Formula & Case & Theory & Remark & log10 k$_{b}$ (s⁻¹ per site, unit coverages) at 300 °C \\
\hline
the reaction CCO* → C2* + O* on Mo(110) precovered with 10.7 O per nm² & 1.12 nm² cell & harmonic transition-state theory on RPBE//rev-vdW-DF2 & the layer rearranges into a higher form than its reference, and a lower one may exist; the layer has a lower arrangement that the search missed; the barrier may be too high, as the path starts above the reactants' lowest state & -6.3 \\